{"compound": "HfO8Si2Th", "space_group": "I-4m2, tetragonal", "method": "PBEsol", "harmonic mean of the directional hole effective masses [m0]": 1.210, "G_H [GPa]": 77.67, "Hill-averaged Young's modulus [GPa]": 205.9, "maximum zone-centre phonon frequency ω_max of the modelled cell [cm^-1]": 997.0, "enthalpy of mixing ΔH_mix from the I41/amd end members ThSiO4 and HfSiO4 [meV atom⁻¹]": 65.05, "Poisson's ratio (Voigt–Reuss–Hill average)": 0.326}
{"compound": "S10Sn3Ti2", "space_group": "C2/m, monoclinic", "method": "PBE+D3(BJ)", "harmonic mean of the directional hole effective masses [m0]": 0.599}
{"compound": "CdHgZnS3", "space_group": "Cm", "method": "PBE+D3", "harmonic mean of the directional hole effective masses [m0]": 0.240}
{"compound": "HfS4Ti", "space_group": "P2/m, monoclinic", "system": "two-dimensional structure, 1 layer", "method": "PBE+D3(BJ)", "harmonic mean of the directional hole effective masses [m0]": 0.188}
{"compound": "As3Co4SbTi4", "space_group": "P-43m, cubic", "method": "PBEsol", "remark": "doubtful", "harmonic mean of the directional hole effective masses [m0]": 1.400}
{"compound": "AgPS3", "space_group": "C2/m", "method": "r2SCAN", "remark": "doubtful", "harmonic mean of the directional hole effective masses [m0]": 1.488}
{"compound": "coccinite (mercuric iodide)", "method": "r2SCAN+D3(BJ)", "harmonic mean of the directional hole effective masses [m0]": 0.504, "observed": "HgI2 (phase not stated): hole mass = 1.55 m_e (along c, polaron mass, at 5 K or lower, cyclotron resonance)"}
{"compound": "3R-molybdenum disulfide", "space_group": "R3m, rhombohedral", "system": "two-dimensional structure, 4 layers", "method": "non-SCC DFTB+LJ (tight binding)", "harmonic mean of the directional hole effective masses [m0]": 0.585}